crystal  space group  system  functional  remark  result
cyclo[CH(SiCl3)CHCHCHCH](ad) → C5H5(ad) + SiCl3(ad) reaction on the Si termination of HfSi(210) (unit cell with b < c < a)  -  -  rev-vdW-DF2  this method missed its lab check  energy barrier for the surface reaction from the adsorbed initial state 0.42 eV; E_a,app (from the gas-phase reactant) -0.74 eV
aqueous cleavage of the Si-B bond of SiF3-BH3⁻ (a cluster model of boron-doped silicon) by HF  -  3 additional explicit H₂O, etchant at 1 mol L⁻¹, associative reaction path  PBE0-D3(BJ)/SMD//B3LYP-D4  this method missed its lab check; in ωB97M-V/SMD it lies below a neighboring minimum, so is no barrier from that side  relative Gibbs energy of TS1 (Si-F bond forming and H transfer, 25 °C, separated reactants taken as zero) 77.7 kJ mol⁻¹
adsorbed Si3H8 → adsorbed SiH3SiH2SiH2 + adsorbed H on Ni/Si-terminated NiSi(111) bearing 1.3 iPr-amd ligands per nm²  -  1.54 nm² cell, iPr-amd: N,N'-diisopropylacetamidinate  harmonic transition-state theory on r²SCAN+rVV10//rev-vdW-DF2  the same calculation in rev-vdW-DF2 missed its lab check on clean surfaces' barriers; an adsorbed state may be short-lived; only a state on top of the layer, and a chemisorbed one may have been missed; it may split as it lands; getting through the layer probably has a higher barrier  lg(k_fwd/s⁻¹) at 200 °C 13.0; lg(k_fwd/s⁻¹) at 300 °C 13.1; lg(k_fwd/s⁻¹) at 400 °C 13.1
the reaction CH3CHC* → CH2CHC* + H* on Ir(100)  -  -  RPBE//rev-vdW-DF2  not checked against measurements  ΔE of reaction with adsorbates at infinite separation -0.02 eV
β-gallium oxide  #12  tin–zinc defect pair (Sn_Ga–Zn_Ga), charge +1, spin 1/2, on the Ga site with 4 O at a mean 1.84 Å and the Ga site with 6 O at a mean 2.00 Å, about Cs symmetry, nucleus: Zn with 4 O at 1.87 to 2.02 Å, part of the defect, 2.02 Å from the atom with the most spin  HSE06  -  C_Q(⁶⁷Zn) 28.4 MHz; asymmetry parameter of the electric-field-gradient (EFG) tensor 0.76; Voronoi spin population of the atom 0.016 electrons; net s-electron spin within the atom's projector augmented-wave sphere -0.005 electrons; PAW-sphere p spin population of the atom -0.004 electrons; d-orbital spin population in the atom's PAW sphere 0.025 electrons
gaseous IrClBr3  -  name: tribromochloroiridium  binary-encounter-Bethe (BEB) theory on G0W0 levels//ωB97X-D3(BJ)  not checked against measurements; a ground state's spin is unsure  total electron-impact ionization cross section at 70 eV 22.2 Å²; total electron-impact ionization cross section at 100 eV 21.0 Å²; total electron-impact ionization cross section at 200 eV 16.1 Å²; total electron-impact ionization cross section at 500 eV 9.17 Å²; total electron-impact ionization cross section at 1000 eV 5.49 Å²
rutile SnO2  P42/mnm  interstitial O, net spin 1 μB at charge +1 and 0 μB at charge 0  HISS  -  offset ΔQ of the potential energy curve minima for charge states +1 and 0 4.21 amu^½ Å; maximum atomic displacement between charge states +1 and 0 0.29 Å
YAG (Y3Al5O12)  Ia-3d  K on Al's site, on the 16a site with 6 O neighbours at a mean 1.92 Å  r²SCAN with HSE06 band edges + a polaron self-interaction correction  a lower state may be missing; such peaks were too low in GaN  emission peak energy for radiative electron capture in charge state -1 2.64 eV
gas-phase dissociative ionization e⁻ + Zr(NCO)(NMe2)3 → Zr(NMe2)3⁺ + NCO + 2 e⁻  -  -  r²SCAN-D4//ωB97X-D3(BJ)  not checked against measurements  0 K thermochemical limit for the reaction 10.45 eV
gas-phase dissociative electron attachment e⁻ + Ta(NtBu)(NH2) → Ta(NH2) + NtBu⁻  -  -  CCSD(T)//ωB97X-D3(BJ)  not checked against measurements; spin-contaminated  0 K thermochemical limit for the reaction 5.79 eV
NH3-assisted oxidation by H2O2 in water of the Ge-Si bond in a Ge(SiH3)3-SiH3 cluster representing SiGe  -  multi-step oxidation pathway, 3 extra explicit waters, 1 mol L⁻¹ pre-associated etchant  ωB97M-V/C-PCM//B3LYP-D4  this method missed its lab check; the change with temperature is unreliable; ωB97M-V's barriers for Ge and SiGe are far above those from measured etch rates  common logarithm of the transition-state theory (TST) rate per bond per second with 1 molar pre-associated etchant at 80 °C 1.0
hydroxylated wz-ZnO(10-10) surface bearing 3.0 terminal and 3.0 bridging OH plus 3.0 H2O per nm²  -  reaction O-H* + InMe3 → O-InMe2* + CH4 (first ligand exchange), 1.34 nm² simulation cell  transition-state theory on rev-vdW-DF2//r²SCAN+rVV10  r2SCAN+rVV10 missed its lab check on barriers; other bonds change too  log10 of the surface reaction rate constant in s⁻¹, starting from the adsorbed state, at 100 °C 6.7; log10 of the surface reaction rate constant in s⁻¹, starting from the adsorbed state, at 200 °C 8.1; log10 of the surface reaction rate constant in s⁻¹, starting from the adsorbed state, at 300 °C 9.0; log10 of the surface reaction rate constant in s⁻¹, starting from the adsorbed state, at 400 °C 9.6
a-In-Zn-O (cation ratio In:Zn = 1:2)  -  O atom (bonded to 3 In and 1 Zn at 1.98 to 2.18 Å), pristine structure from quench run 3  HSE06 on r²SCAN geometries  such values missed their lab check; a learned potential made the glass  ¹⁷O QCC (C_Q) -1.96 MHz
otherwise H-covered 4H-SiC(11-20)  -  reaction H(g) + F* → HF(g) (abstraction by a radical) at a surface Si atom, H on an adjacent C, 1.07 nm² surface cell  RPBE//r²SCAN+rVV10  not checked against measurements  ΔE_ads before reaction (negative if bound) 0.07 eV; energy of reaction between isolated reactants and isolated products 0.33 eV; reaction energy from separated reactants to adsorbed products, before desorption 0.19 eV; E_des of the gaseous product 0.13 eV
amorphous In-Ga-Zn oxide (In:Ga:Zn = 2:1:3)  -  O atom (bonded to 2 In and 1 Zn at 1.89 to 2.08 Å), defect-free, quenched sample 6  HSE06 on r²SCAN geometries  such values missed their lab check; a learned potential made the glass  ¹⁷O QCC (C_Q) 5.04 MHz
unsupported (010) nanosheet comprising 6 cationic layers of orthorhombic Pca21-HfO2  -  polar c axis, coverage of 1 HCl per 26 Å² on each face  LDA on r²SCAN+rVV10 geometries  not checked against measurements; the bare film is only metastable  E_ads per HCl on the clean slab (negative if exothermic) -2.298 eV
a-As2Se3  -  one NH3 molecule  transition-state theory on PBE0-D3(BJ) on r²SCAN+rVV10 geometries  not checked against measurements; a learned potential made the glass; may hold only below about 10^4 Pa; uncertain by an order of magnitude or more; a real film may be far more permeable; in some cells one of the path's saddles is unconfirmed, so the barrier may be too low, or a lower path may be missing  log10 of the permeation coefficient in mol/(m·s·Pa) (low-pressure limit, 25 °C, median of 5 cells) -21.4
unsupported (100) nanosheet comprising 6 cationic layers of orthorhombic Pca21-ZrO2  -  polarization along c, 1×2 supercell of 51 Å², unpassivated, 1 Mg on Zr sites plus 1 V_O, dopants in the central layers  one-shot HSE06 on r²SCAN+rVV10 orbitals and geometries  not checked against measurements; the doped film is only metastable; the k-mesh can miss a band edge  ionization potential (IP) at the face with the higher vacuum level 8.34 eV; ionization energy of the surface with the lower vacuum level 8.17 eV; higher-vacuum-level-side electron affinity 3.30 eV; electron affinity of the surface with the lower vacuum level 3.12 eV; calculated band gap (counting any surface states) 5.05 eV
bilayer of a-Al2O3 on top of a-InGaZnO4  -  O vacancy with added 2 F (charge 0; 2.3 Å into the amorphous Al2O3 from the interface; nearest its centre are F at 1.0 Å, F at 1.3 Å and Al at 1.6 Å) in a stack  PBEsol on HSE06 geometries  atoms' shifts narrowly missed their lab check; one small model of the interface  initial-state shift in the 2p binding energy of one aluminum atom caused by the defect centered 4.5 Å away -0.11 eV
cubic Y2O3  Ia-3  interstitial O, net spin 0 μB at charge +2 and 1 μB at charge +1  DD-r²SCAN  such values missed their lab check  E_em^vert (e⁻ capture, initial q = +2) 1.19 eV
γ-polytype InSe (R3m) where N occupies 2% of the Se sites, dopant density 3.4 × 10²⁰ cm⁻³  -  bulk, neutral dopants in a periodic supercell, site with 3 In neighbors below the layer midplane (along z), pristine r2SCAN+rVV10 lattice constants, 3m site symmetry, SOC neglected  TASK on r²SCAN+rVV10 geometries  not checked against measurements; another form is close in energy, and other methods may prefer it; its carriers are neither clearly free nor bound  doping-induced conduction band edge shift (aligned at the host cores) -0.033 eV; Bloch character retained by the conduction band edge 98 %; N contribution to the conduction band minimum 0.9 %; difference in conduction band edge energy between spin channels (minority minus majority) 0.014 eV
wurtzite aluminum nitride  -  hafnium at the aluminum position, Q = 0, S = 1/2, point group ~Cs  DD-PBE0 on HSE06 geometries  -  total aluminum spin population 0.35 electrons; total hafnium spin population 0.33 electrons; total nitrogen spin population 0.32 electrons
a-Ga-Zn-O (cation ratio Ga:Zn = 5:1)  -  Ga atom (bonded to 4 O; 2.73 Å from the defect) at interstitial H (charge +1; as a hydroxyl; nearest metals Ga at 2.3 Å, Zn at 2.3 Å, Ga at 2.6 Å, Ga at 2.7 Å and Ga at 2.8 Å)  r²SCAN  not checked against measurements; a learned potential made the glass; includes a lasting rearrangement of the glass; without the cell's charged background, about 0.2 eV higher per unit of positive charge; with the core hole its sign may differ  initial-state contribution to the Ga 1s binding energy shift from the average over Ga atoms in the defect-free film -0.28 eV; initial-state Ga 1s core-level binding energy shift relative to the same atom in the defect-free structure 0.12 eV
amorphous In-Zn oxide (In:Zn = 1:5)  -  O atom (neighbours Zn at 1.89 Å (which has 4 O), Zn at 1.96 Å (4 O), Zn at 2.07 Å (5 O), In at 2.24 Å (6 O); 3.65 Å from the defect) at an O vacancy holding one H (charge -1; as H on metal; the missing O was bonded to 2 In and 2 Zn; nearest metals Zn at 1.8 Å, In at 2.3 Å, In at 2.4 Å, Zn at 2.7 Å and Zn at 3.6 Å)  r²SCAN ΔSCF  not checked against measurements; a learned potential made the glass; it may ionize in a larger cell; metals trap two of the electrons, and in HSE06 such forms are almost never as stable as charge +1; without the cell's charged background, about 0.2 eV higher per unit of positive charge  O 1s core-level binding energy shift relative to the O average in the defect-free film -0.49 eV
H abstraction from cod, Cu(hfac)(cod)* → Cu(cyclo[CH2CH2CHCHCH2CHCHCH])(hfac)* + H*, on C2H5-covered (3.8 nm⁻²) θ-CuAl2(001) terminated by Al  -  1.83 nm² cell, cod: 1,5-cyclooctadiene, hfac: hexafluoroacetylacetonate  rev-vdW-DF2  this method missed its lab check on clean surfaces' barriers; the surface itself rearranges; the layer rearranges into a higher form than its reference, and a lower one may exist  E_a,app (from the gas-phase reactant) -0.87 eV
clean ZrN(100)  -  etch step *Zr + *NH2 + HCl(g) → *Zr-Cl + NH3(g) (HCl turning NH2 into NH3; once the site has reacted with 2 HCl), in-plane supercell area: 1.36 nm2  rev-vdW-DF2//r²SCAN+rVV10  not checked against measurements; a barrierless path may exist; a higher saddle may lie on the way; the saddle covers only a later part of the step; the saddle covers only part of the step  energy barrier of the back reaction from the adsorbed products 1.85 eV
(V_O + N) complex near the interface of La-doped HfO2/SiO2 on Si(001)  -  first SiO2/HfO2 interface (no. 2), 0.2 Å into the amorphous HfO2  HSE06  one site in one model  net spin polarization N↑ − N↓ in charge state 0 1 μB; N–Si bond length, the shortest bond of the N atom, in charge state 0 1.694 Å; IAO charge of the N atom, charge state 0 -0.70 e; maximum Hirshfeld spin moment on a single atom (N), charge state 0 0.75 μB
orthorhombic titanium disilicide (TiSi2)  #70  free-standing (010) nanofilm (thickness 1.24 nm), axes labelled so that a is shortest and c longest, 18-layer slab, both surfaces Si-terminated, cut plane 0.72 Å above the next Ti layer, 4.9 N atoms/nm² in an ordered overlayer on the upper surface, T = 300 K, transport along [100], atomic-sphere projection  r²SCAN  partly reconstructed from the ideal cut  fraction of the ballistic conductance carried by the adsorbed N atoms 2.2 %; relative contribution of atomic layer 1 from the top (silicon) to the ballistic conductance 1.5 %; relative contribution of atomic layer 2 from the top (titanium) to the ballistic conductance 10.1 %; relative contribution of atomic layer 3 from the top (silicon) to the ballistic conductance 1.1 %; relative contribution of atomic layer 4 from the top (silicon) to the ballistic conductance 1.9 %; relative contribution of atomic layer 5 from the top (titanium) to the ballistic conductance 11.8 %
Be-for-Zr substitution in amorphous Zr41Si11N48  -  mean of the per-site values  PBEsol on r²SCAN geometries  not checked against measurements; a learned potential made the glass; other atoms move most in some hops; some hops don't start from their lowest state; sites were chosen for an easy hop of the host's atom  energy barrier for hopping into an adjacent Zr vacancy 0.94 eV
bare Ru(10-10) following iodine adsorption, 1.1 × 10¹⁴ cm⁻² I added  -  in-plane supercell area: 0.92 nm2  r²SCAN+rVV10  from a provisional projection; r2SCAN+rVV10's magnetism here may be an artefact  initial mean ICOHP of intact Ru–Ru backbonds, surface Ru later bonded to 1 added I -1.64 eV; average back-bond ICOHP to Ru after surface modification (unbroken bonds, surface Ru with 1 added I) -1.57 eV
the reaction Mo((CH3)3CN)2(N(CH3)2)2* → Mo((CH3)3CN)(N(CH3)2)2* + (CH3)3CN* on Si-terminated tetragonal MoSi2(112) precovered with 4.8 H per nm²  -  1.65 nm² cell  RPBE//rev-vdW-DF2  the reactant is unbound in this method, so this means little  energy barrier for the surface reaction from the adsorbed initial state 1.94 eV
outward N diffusion at Al3Ta(110) (Al-terminated)  -  N coverage 4.3 atoms/nm² (3 per cell), most weakly bound atom moving from its most stable subsurface site (depth ≤ 2.15 Å) to its most stable surface site, the rest staying adsorbed  rev-vdW-DF2 + harmonic transition-state theory  not checked against measurements  base-10 logarithm of the rate constant in s⁻¹ at 200 °C 2.2; base-10 logarithm of the rate constant in s⁻¹ at 300 °C 4.1; base-10 logarithm of the rate constant in s⁻¹ at 400 °C 5.4